Calculated properties

cubic MnKH3 (Pm-3m, no. 221), spins alternating (001) planes
functional: DFT (PBEsol)
cell volume per atom: 11 Å³/atom

orthorhombic TiSiO4 (titanium orthosilicate) (Cmmm, no. 65), +1% uniaxial strain along [001]
functional: MACE-MPA-0 (machine-learned potential)
cell volume per atom: 9 Å³/atom

trigonal ordered Cd0.5Zn0.5S (P3m1, no. 156)
functional: DFT (PBE)
cell volume per atom: 23 Å³/atom

hexagonal MoWO2S2 (P-6m2, no. 187)
functional: vdW-DF2
cell volume per atom: 16 Å³/atom

RbMo2NiO7 (P2/c)
functional: PBE+U
cell volume per atom: 14 Å³/atom

orthorhombic Ni5Fe5Y2 (Amm2, no. 38), +3% biaxial strain in the (001) plane
functional: MACE-MPA-0 (machine-learned potential)
cell volume per atom: 15 Å³/atom

trigonal AlGaIn2Sb4 (P3m1, no. 156), +2.4% biaxial strain in the (0001) plane
functional: DFT (PBEsol)
cell volume per atom: 33 Å³/atom

monoclinic MnI2 (manganese iodide) (C2/m, no. 12), +2.4% uniaxial strain along [010]
functional: DFT-LDA
cell volume per atom: 31 Å³/atom